DFT results

alpha-O (space group #12) was studied in r2SCAN+D3(BJ), where its electron effective mass equals 2.33 electron masses.